Calculated properties

Calculations on quartz-type BPO4 with B3LYP yield a calculated band gap of 9.31 eV.
Calculations on a free-standing 2D crystal of NbS2 with DFT (r2SCAN) yield a work function of 5.42 eV.
With PW91, we obtain for Bi2Se [P-3m1] (+3% biaxial strain in the (10-10) plane, other dimensions held) a calculated band gap of 0.00 eV.
Calculations on CsSnBr2I [Amm2] (-1% uniaxial strain along [001]) with DFT-PBEsol yield an energy relative to the unstrained cell of 0.286 meV/atom and a uniaxial stress, positive in tension of -0.219 GPa.